Simulation summary

| compound | space group | case | functional | remark | result |
|---|---|---|---|---|---|
| Fe8PtNi | P3m1 | - | PET-OMat-S (machine-learned potential) | - | VRH shear modulus G 68.28 GPa; VRH Young's modulus 178.9 GPa; stiffness matrix element C11 318.5 GPa; stiffness matrix element C12 151.6 GPa; stiffness matrix element C13 55.42 GPa; stiffness matrix element C33 275.4 GPa |
| YSc2GaN4 | Cm | - | PET-OMat-S (machine-learned potential) | - | VRH shear modulus G 84.38 GPa; VRH Young's modulus 215.6 GPa; isotropic Poisson ratio (VRH) 0.278; polycrystalline longitudinal sound velocity 7.239 km/s; polycrystalline transverse sound velocity 4.016 km/s; Debye temperature ΘD from the average sound velocity 580.4 K |
| P2Se3 (diphosphorus triselenide) | P-3m1 | - | MACE-MPA-0+D3(BJ) (machine-learned potential) | - | VRH shear modulus G 19.16 GPa; VRH Young's modulus 50.43 GPa; stiffness matrix element C11 77.16 GPa; stiffness matrix element C12 33.99 GPa; stiffness matrix element C13 30.52 GPa; stiffness matrix element C33 68.64 GPa |
| K2In | P6/mmm | - | PET-OMAD-S (machine-learned potential) | - | VRH shear modulus G 5.88 GPa; VRH Young's modulus 14.80 GPa; stiffness matrix element C11 20.26 GPa; stiffness matrix element C12 8.89 GPa; stiffness matrix element C13 2.27 GPa; stiffness matrix element C33 24.83 GPa |
| SrFe2O6 | P63/mcm | - | N12 | not the ground state | VRH shear modulus G 44.30 GPa; VRH Young's modulus 117.3 GPa; stiffness matrix element C11 202.9 GPa; stiffness matrix element C12 104.8 GPa; stiffness matrix element C13 67.26 GPa; stiffness matrix element C33 143.2 GPa |
| Sr4Ag3Ga | Pmm2 | on the lattice of Sr4Zn3Ga | PET-MAD-S 1.6 (machine-learned potential) | - | VRH shear modulus G 15.03 GPa; VRH Young's modulus 39.49 GPa; isotropic Poisson ratio (VRH) 0.314; polycrystalline longitudinal sound velocity 3.341 km/s; polycrystalline transverse sound velocity 1.739 km/s; Debye temperature ΘD from the average sound velocity 184.3 K |
| Fe3Ni5 | Cmmm | - | EAM (force field) | - | VRH shear modulus G 61.32 GPa; VRH Young's modulus 161.8 GPa; isotropic Poisson ratio (VRH) 0.319; polycrystalline longitudinal sound velocity 5.196 km/s; polycrystalline transverse sound velocity 2.679 km/s; Debye temperature ΘD from the average sound velocity 399.1 K |
| HfFe4Al8 | I4/mmm | at 5 GPa | MACE-MPA-0 (machine-learned potential) | - | VRH shear modulus G 94.37 GPa; VRH Young's modulus 236.3 GPa; stiffness matrix element C11 321.9 GPa; stiffness matrix element C12 51.26 GPa; stiffness matrix element C13 84.05 GPa; stiffness matrix element C33 351.7 GPa |
| Mn2CuGa | P4/mmm | - | PET-OMat-S (machine-learned potential) | - | VRH shear modulus G 63.22 GPa; VRH Young's modulus 157.9 GPa; stiffness matrix element C11 168.6 GPa; stiffness matrix element C12 55.97 GPa; stiffness matrix element C13 84.19 GPa; stiffness matrix element C33 159.6 GPa |
| Co5PtCu | I4mm | - | PET-OMat-S (machine-learned potential) | - | VRH shear modulus G 89.83 GPa; VRH Young's modulus 230.8 GPa; stiffness matrix element C11 321.0 GPa; stiffness matrix element C12 79.03 GPa; stiffness matrix element C13 149.0 GPa; stiffness matrix element C33 214.9 GPa |
| MnGa2S4 (manganese thiogallate) | P-3m1 | - | r2SCAN+rVV10 | not the ground state | VRH shear modulus G 24.10 GPa; VRH Young's modulus 60.97 GPa; stiffness matrix element C11 116.2 GPa; stiffness matrix element C12 38.14 GPa; stiffness matrix element C13 15.98 GPa; stiffness matrix element C33 53.12 GPa |
| Rb2ZnF2I2 | I4/mmm | - | SevenNet-0 (machine-learned potential) | - | VRH shear modulus G 5.82 GPa; VRH Young's modulus 15.18 GPa; stiffness matrix element C11 26.42 GPa; stiffness matrix element C12 24.49 GPa; stiffness matrix element C13 4.48 GPa; stiffness matrix element C33 14.03 GPa |
| Al3In3Se2S4 | P1 | - | PET-OMAD-S (machine-learned potential) | - | VRH shear modulus G 24.12 GPa; VRH Young's modulus 58.77 GPa; isotropic Poisson ratio (VRH) 0.218; polycrystalline longitudinal sound velocity 3.766 km/s; polycrystalline transverse sound velocity 2.262 km/s; Debye temperature ΘD from the average sound velocity 270.5 K |
| W2CoPtSi2 | R-3m | - | MACE-MPA-0 (machine-learned potential) | doubtful: it relaxed to a cell whose proportions differ from the given one's by over 8% | VRH shear modulus G 16.91 GPa; VRH Young's modulus 49.25 GPa; stiffness matrix element C11 267.7 GPa; stiffness matrix element C12 215.9 GPa; stiffness matrix element C13 131.1 GPa; stiffness matrix element C33 233.6 GPa |
| Fe3Co5Pd2 | P3m1 | - | EAM (force field) | - | VRH shear modulus G 49.06 GPa; VRH Young's modulus 133.5 GPa; stiffness matrix element C11 229.2 GPa; stiffness matrix element C12 150.0 GPa; stiffness matrix element C13 102.2 GPa; stiffness matrix element C33 268.9 GPa |
| Ni3Fe | I4/mmm | - | CHGNet 0.3.0 (machine-learned potential) | - | VRH shear modulus G 42.76 GPa; VRH Young's modulus 115.0 GPa; stiffness matrix element C11 152.8 GPa; stiffness matrix element C12 103.9 GPa; stiffness matrix element C13 110.5 GPa; stiffness matrix element C33 161.3 GPa |
| Mg2GdCu | I4/mmm | on the lattice of Mg2GdAg | MACE-MPA-0 (machine-learned potential) | - | VRH shear modulus G 11.93 GPa; VRH Young's modulus 32.30 GPa; isotropic Poisson ratio (VRH) 0.353; polycrystalline longitudinal sound velocity 3.257 km/s; polycrystalline transverse sound velocity 1.551 km/s; Debye temperature ΘD from the average sound velocity 183.9 K |
| Pr5P4S | Immm | - | PET-OMat-S (machine-learned potential) | - | VRH shear modulus G 47.21 GPa; VRH Young's modulus 117.7 GPa; isotropic Poisson ratio (VRH) 0.247; polycrystalline longitudinal sound velocity 5.051 km/s; polycrystalline transverse sound velocity 2.929 km/s; Debye temperature ΘD from the average sound velocity 326.8 K |
| Se2F | C2/m | - | LDA | doubtful: the smearing may have much effect on the result | VRH shear modulus G 19.91 GPa; VRH Young's modulus 50.89 GPa |
| Co3IrGe4 | C2/m | - | SevenNet-0 (machine-learned potential) | - | VRH shear modulus G 29.91 GPa; VRH Young's modulus 82.72 GPa; isotropic Poisson ratio (VRH) 0.383; polycrystalline longitudinal sound velocity 4.010 km/s; polycrystalline transverse sound velocity 1.747 km/s; Debye temperature ΘD from the average sound velocity 243.9 K |
| PdCu4 | C2/m | - | SevenNet-l3i5 (machine-learned potential) | - | VRH shear modulus G 38.55 GPa; VRH Young's modulus 106.7 GPa; isotropic Poisson ratio (VRH) 0.385; polycrystalline longitudinal sound velocity 4.655 km/s; polycrystalline transverse sound velocity 2.016 km/s; Debye temperature ΘD from the average sound velocity 291.1 K |
| Pt3Cu4 | R3m | - | PET-OMAD-S (machine-learned potential) | - | VRH shear modulus G 74.22 GPa; VRH Young's modulus 198.0 GPa; stiffness matrix element C11 351.9 GPa; stiffness matrix element C12 147.6 GPa; stiffness matrix element C13 124.2 GPa; stiffness matrix element C33 300.7 GPa |
| Al6N5As | R3 | - | SevenNet-l3i5 (machine-learned potential) | - | VRH shear modulus G 77.56 GPa; VRH Young's modulus 200.1 GPa; stiffness matrix element C11 273.9 GPa; stiffness matrix element C12 122.1 GPa; stiffness matrix element C13 90.91 GPa; stiffness matrix element C33 275.9 GPa |
| CuGa2PS2 | I-4m2 | - | MACE-MPA-0 (machine-learned potential) | - | VRH shear modulus G 31.22 GPa; VRH Young's modulus 81.84 GPa; stiffness matrix element C11 131.4 GPa; stiffness matrix element C12 33.13 GPa; stiffness matrix element C13 58.50 GPa; stiffness matrix element C33 88.46 GPa |